DFT results

ordered Mg0.75Cd0.25S in No. 221 was studied in r²SCAN+rVV10, where its modulus of rigidity equals 52 GPa and its Young's modulus of elasticity equals 129 GPa.
Within r2SCAN, Rb2AgIn7 in No. 99 is found to have a modulus of rigidity of 14 GPa and a Young's modulus of elasticity of 37 GPa.
Within r2SCAN, V6CrSi in No. 200 is found to have a modulus of rigidity of 103 GPa and a Young's modulus of elasticity of 262 GPa.
Pd5SnSe2 in No. 139 was studied in r2SCAN, where its modulus of rigidity equals 27 GPa and its Young's modulus of elasticity equals 66 GPa.
ScTiN2 in No. 12 was studied in r2SCAN, where its modulus of rigidity equals 190 GPa and its Young's modulus of elasticity equals 456 GPa.
alpha-BaTi(PO4)2 was studied in r2SCAN, where its modulus of rigidity equals 46 GPa and its Young's modulus of elasticity equals 113 GPa.
Ce2Ni4Ga3 in No. 64 was studied in r2SCAN, where its modulus of rigidity equals 38 GPa and its Young's modulus of elasticity equals 104 GPa.
Y2HgO4 in No. 12 was studied in r2SCAN, where its modulus of rigidity equals 53 GPa and its Young's modulus of elasticity equals 138 GPa.